* orthorhombic MgZnZr₄O₁₀ (Amm2, No. 38): LDA electron effective mass m* 1.51 m_e
* monoclinic CdZnMo₂O₈ (P2, No. 3), (100)-plane biaxial strain: +1.6%, cell clamped out of plane: PBEsol electron effective mass m* 1.50 m_e
* Cu2BrI (R3m): GFN1-xTB (tight binding) electron effective mass m* 0.24 m_e
* InGaAlP3 (Imm2): WC (remark: doubtful) electron effective mass m* 0.16 m_e
* LiSbO3 (R-3), -4.5% biaxial strain in the (11-20) plane: PBE electron effective mass m* 0.43 m_e
* InAlSb2 (P-4m2), +2% biaxial strain in the (110) plane: PBE (remark: doubtful: the gap is so narrow that the bands may be inverted) electron effective mass m* 0.03 m_e
* monoclinic Zn₂Ge₂AsP₃ (C2, No. 5), at 1.5 GPa: SCAN (remark: doubtful) electron effective mass m* 0.37 m_e
* orthorhombic HfZr₂SiO₈ (Cmm2, No. 35): PBE electron effective mass m* 0.97 m_e
* tetragonal HfZr₃O₈ (P4̄m2, No. 115), +3.6% [001] uniaxial strain, lateral dimensions fixed: PBE electron effective mass m* 0.99 m_e
* monoclinic Ga₇N₂P₃As₂ (Cm, No. 8): PBEsol electron effective mass m* 0.07 m_e
* monoclinic Be₂MgZn₂O₅ (Cm, No. 8), +3% equibiaxial strain in (001): PBEsol electron effective mass m* 0.35 m_e
* monoclinic TaNbO₅ (Pm, No. 6), (010)-plane biaxial strain: +2%, cell clamped out of plane: LDA (remark: doubtful) electron effective mass m* 0.74 m_e
* tetragonal CaPbO₃ (I4/mcm, No. 140): WC (remark: doubtful: the gap is so narrow that the bands may be inverted) electron effective mass m* 0.16 m_e
* trigonal In₂Ga₃AlP₆ (P3m1, No. 156): r2SCAN electron effective mass m* 0.13 m_e
* monoclinic MgSnGe₂N₄ (Cm, No. 8), at 5 GPa: LDA electron effective mass m* 0.53 m_e
* monoclinic Sc₂TaNbO₈ (P2, No. 3): revTPSS electron effective mass m* 2.05 m_e
* tetragonal BaPbTi₂O₆ (P4/mmm, No. 123): PBEsol (remark: doubtful) electron effective mass m* 0.62 m_e
* trigonal W₄SSe₇ (P3m1, No. 156): GLLB-SC (remark: doubtful) electron effective mass m* 0.49 m_e
* trigonal Y₂GaN₃ (P3m1, No. 156): PBEsol electron effective mass m* 0.28 m_e
* trigonal CsTlSnF₆ (P3m1, No. 156): PBE (remark: doubtful) electron effective mass m* 1.53 m_e
* rhombohedral YInN₂ (R3̄m, No. 166): PBE electron effective mass m* 0.17 m_e
* orthorhombic PbAs₂S₄ (Pnma, No. 62), uniaxial strain ε = -2.25% along [001]: PBE electron effective mass m* 0.27 m_e
* tetragonal LaBeSbO (P4/nmm, No. 129): LDA electron effective mass m* 0.40 m_e
* cubic Hf₄CoIr₃Sb₄ (P4̄3m, No. 215), uniaxial strain ε = +3% along [111]: r2SCAN electron effective mass m* 1.74 m_e